Calculated properties

| Formula | Symmetry | Theory | Remark | E_f [eV/atom] |
|---|---|---|---|---|
| Ga₂InYN₄ | P3m1, #156 | PET-OMat-S (machine-learned potential) | - | -0.5 |
| Cs2HgPbCl6 | Fm-3m | DFT (r2SCAN) | - | -1.6 |
| Zr₂Hf₂CN₃ | P4mm, #99 | hybrid DFT (HSE06) | - | -1.6 |
| Pd₂In₂AuSb | R3̄m, #166 | PET-OMAD-S (machine-learned potential) | - | -0.4 |
| hR24-WB₃ | R3̄m, #166 | RPA@r²SCAN | - | -0.3 |
| Hg3PbS3Te | Pmn21 | PET-OMat-S+D3(BJ) (machine-learned potential) | - | -0.2 |
| Cu₅Cr | P4/mmm, #123 | DFT-PBEsol | not the ground state; doubtful | 0.1 |
| Ti3Fe3Ir3InGa2 | Imm2 | MACE-MPA-0 (machine-learned potential) | - | -0.5 |
| Ag₂Pd₄La | I4/mmm, #139 | DFT-PBEsol | - | -0.4 |
| stannite SnHgCu₂Te₄ | - | r²SCAN+SOC | doubtful: it includes the strain energy of another functional's geometry | -0.2 |
| AlZnAuTi | Pmmm, #47 | PET-OMAD-S (machine-learned potential) | - | -0.4 |
| wolframite-type NbScO₄ | - | DFT (r2SCAN) | - | -3.4 |
| Mg₅CaP₄ | P3̄m1, #164 | DFT-PBEsol | - | -0.8 |
| HgCd₃S₃Se | Pm, #6 | DFT (r2SCAN) | - | -0.7 |
| TiZrN₂ | P6̄m2, #187 | DFT (r2SCAN) | - | -1.8 |
| Pt₂TiScCa | I4̄m2, #119 | SCAN+rVV10 | - | -1.1 |
| Ga₃In₃Sc₂N₈ | P3m1, #156 | DFT (r2SCAN) | - | -0.7 |
| Mg₄GeS₅ | I4, #79 | PET-OMAD-S (machine-learned potential) | - | -1.2 |
| Ga₄PtRu₂ | I4/mmm, #139 | BEEF-vdW | - | -0.3 |
| Ca₈SeSTe₆ | Pmm2, #25 | r²SCAN+D3(BJ) | doubtful: it includes the strain energy of another functional's geometry | -1.9 |
| ZnNi₄Sc | F4̄3m, #216 | DFT-PBEsol | - | -0.4 |
| Zn3In3As2PTe3 | Cm | BLYP+D3 | doubtful: it includes the strain energy of another functional's geometry | -0.4 |
| Ti₂Ru₂CN | Pm, #6 | DFT (r2SCAN) | - | -0.6 |
| Sc₄As₃Se | Cmmm, #65 | r²SCAN+rVV10 | doubtful: it includes the strain energy of another functional's geometry | -1.7 |